formula; case; functional; effective number of nearest neighbors of Y; average bond length of Y [angstrom]; effective number of nearest neighbors of Hf; average bond length of Hf [angstrom]; effective number of nearest neighbors of Zr; average bond length of Zr [angstrom]
antipolar orthorhombic (Pbca) Hf0.5Zr0.5O2 with Y on 6.25% of the cation sites and compensating vacancies on 1.56% of the O sites; clamped to the polar phase's (001) plane at +1% biaxial strain, in its own lowest orientation, one quasi-random Hf15Zr15Y2O63 cell; r2SCAN+rVV10; 6.4; 2.262; 6.8; 2.138; 6.7; 2.151